Computed values

Calculations on a Hf atom (bonded to 5 O at 1.99 to 2.19 Å and 1 F at 2.02 Å; bonded to the added F; 3.6 Å into the monoclinic HfO2(010) from the electrode's outer plane) at interstitial F (2.6 Å into the monoclinic HfO2(010) from the electrode's outer plane) in a stack of monoclinic HfO2(010) between TiN(001) electrodes with 3.7 more O per nm² with LAK ΔSCF on r2SCAN geometries (remark: atoms' shifts narrowly missed their lab check; one small model of the interface; includes a wider rearrangement of the stack; the oxide's binding energies are probably too high) yield a Fermi-referenced Hf 4f binding energy of the solid minus the vacuum-referenced value for HfF4 gas of -8.63 eV.
With r2SCAN ΔSCF, we obtain for a Hf atom (bonded to 7 O at 2.06 to 2.27 Å; 5.5 Å into the amorphous HfO2 from the electrode's outer plane) in a stack of HfO2 (amorphous) between the (111) faces of two platinum electrodes (remark: atoms' shifts narrowly missed their lab check; one small model of the interface; the stack has a lower, rebuilt form; the oxide's binding energies are probably too high) a Fermi-referenced Hf 4f binding energy of the solid minus the vacuum-referenced value for HfF4 gas of -9.49 eV.
Calculations on a Hf atom (bonded to 6 O at 1.98 to 2.38 Å; 3.1 Å into the monoclinic HfO2(001) from the electrode's outer plane) in a stack of monoclinic HfO2(001) between Ti3AlC(001) electrodes with r2SCAN ΔSCF (remark: atoms' shifts narrowly missed their lab check; one small model of the interface; the stack's own moments are left out; a final state screened by an electron from the metal, up to 1 eV under the poorly screened one; the oxide's binding energies are probably too high) yield a Fermi-referenced Hf 4f binding energy of the solid minus the vacuum-referenced value for HfF4 gas of -8.39 eV.
With LAK ΔSCF on r2SCAN geometries, we obtain for a Hf atom (bonded to 6 O at 2.04 to 2.42 Å; 2.7 Å into the orthorhombic Hf0.5Zr0.5O2 from the electrode's outer plane that the polarization points away from) in a stack of Hf0.5Zr0.5O2 (orthorhombic) between TiN(111) contacts (remark: atoms' shifts narrowly missed their lab check; one small model of the interface; the stack's own moments are left out; a final state screened by an electron from the metal, up to 1 eV under the poorly screened one; the oxide's binding energies are probably too high) a Fermi-referenced Hf 4f binding energy of the solid minus the vacuum-referenced value for HfF4 gas of -8.58 eV.
With PBEsol ΔSCF on r2SCAN geometries, we obtain for a Hf atom (bonded to 7 O at 2.04 to 2.40 Å; 3.0 Å into the orthorhombic Hf0.5Zr0.5O2 from the electrode's outer plane that the polarization points away from) in a stack of orthorhombic Hf0.5Zr0.5O2 MIM structure (W(001) electrodes, O excess of 6.0 atoms/nm²) (remark: atoms' shifts narrowly missed their lab check; one small model of the interface; the stack has a lower, rebuilt form; the oxide's binding energies are probably too high) a Fermi-referenced Hf 4f binding energy of the solid minus the vacuum-referenced value for HfF4 gas of -8.67 eV.
Calculations on a Hf atom (bonded to 4 O at 2.03 to 2.17 Å and 3 W at 3.03 to 3.61 Å; 3.0 Å into the monoclinic HfO2(010) from the electrode's outer plane) in a stack of monoclinic HfO2(010) between W(110) electrodes with PBEsol ΔSCF on r2SCAN geometries (remark: atoms' shifts narrowly missed their lab check; one small model of the interface; a final state screened by an electron from the metal, up to 1 eV under the poorly screened one; the oxide's binding energies are probably too high) yield a Fermi-referenced Hf 4f binding energy of the solid minus the vacuum-referenced value for HfF4 gas of -8.92 eV.